DFT results

* monoclinic La3B2N3 (P2/m): r2SCAN meta-GGA elastic constant (C46) 1.4 GPa
* hexagonal NiFeSi (P63/mmc): r2SCAN meta-GGA bulk modulus 194 GPa
* HfNi2Sn2 (P4/nmm), 119Sn Mössbauer spectrum: r2SCAN meta-GGA mean isomer shift against CaSnO3 or SnO2 1.53 mm/s
* hexagonal Al2FeLa6 (P-62m): r2SCAN meta-GGA volume 30.5 Å³/atom
* monoclinic TcSr2LiN4 (P21/m): HSE06 hybrid DFT calculated least direct gap 2.33 eV, calculated band gap with spin-orbit coupling 2.33 eV
* monoclinic PtSiSb (P21/c): r2SCAN meta-GGA electrons per atom (filled shells, Pt 5d) 8.9, band centre from the valence band top (filled shells, Pt 5d) -4.69 eV, electrons per atom (filled shells, Si 3p) 2.7, band centre from the valence band top (filled shells, Si 3p) -3.98 eV, electrons per atom (filled shells, Sb 5s) 1.7, band centre from the valence band top (filled shells, Sb 5s) -9.66 eV
* CuSeS (P213): r2SCAN meta-GGA unscreened plasma energy of free electrons 3.96 eV, lowest plasmon 1.74 eV, width of clear window above plasmon 0.00 eV, sunlight absorbed by an opaque piece 56 %, daylight through a 10 nm film 66 %, mean interband ε2 from 800 to 2500 nm 11
* monoclinic Cu2Pt8Co (C2/m): r2SCAN meta-GGA mean Bader basin volume (Co) 9.7 Å³, mean Bader basin volume (Pt) 16.0 Å³, mean Bader basin volume (Cu) 10.2 Å³